compound  method  remark  bond dissociation energy at 0 K [eV]
Cl atom loss from gaseous CrOCl<sub>2</sub> to form CrOCl  ωB97M-V//ωB97X-D3(BJ)  not checked against measurements  3.54
O atom loss from gaseous PO<sub>2</sub>F to form POF  r2SCAN-D4//ωB97X-D3(BJ)  not checked against measurements  4.89
H atom loss from gaseous SiH<sub>2</sub>Cl to form SiHCl  CCSD(T)//ωB97X-D3(BJ)  not checked against measurements  2.49
F atom loss from gaseous COF<sub>2</sub> to form FCO  ωB97M-V//ωB97X-D3(BJ)  not checked against measurements  5.25